First-principles data

zinc-blende ZnS [F-43m], shear strain of +6.75% between the [001] and [110] directions; Stillinger-Weber (force field); energy relative to the unstrained cell 7.862 meV/atom; shear stress 2.137 GPa
AlB2N3 [I-4m2], +1% biaxial strain in the (100) plane, other dimensions held; DFT-LDA; energy relative to the unstrained cell 3.421 meV/atom; mean in-plane stress, positive in tension 8.129 GPa
wurtzite CdS [P6_3mc], ε_biax = +1.5% in the (0001) plane, all other strains zero; DFT (PBEsol); energy relative to the unstrained cell 3.978 meV/atom; mean in-plane stress, positive in tension 1.966 GPa
Ge-I, -0.75% (001) biaxial strain; DFT (PBE); energy relative to the unstrained cell 0.965 meV/atom; mean in-plane stress, positive in tension -0.889 GPa
L12 Ni3Ge, uniaxial [111] strain of +2.4%, laterally clamped; MACE-MPA-0 (machine-learned potential); energy relative to the unstrained cell 6.309 meV/atom; uniaxial stress, positive in tension 7.136 GPa
Ba2NH [R-3m], -1% (0001) biaxial strain; PET-OMat-S (machine-learned potential); energy relative to the unstrained cell 1.228 meV/atom; mean in-plane stress, positive in tension -0.807 GPa
wurtzite InN [P6_3mc], ε_biax = +3% in the (0001) plane, all other strains zero; PBE+D4; energy relative to the unstrained cell 25.30 meV/atom; mean in-plane stress, positive in tension 7.915 GPa
Ta2NbN3 [R32], ε_biax = +3.6% in the (0001) plane, all other strains zero; MACE-MPA-0 (machine-learned potential); energy relative to the unstrained cell 78.48 meV/atom; mean in-plane stress, positive in tension 29.52 GPa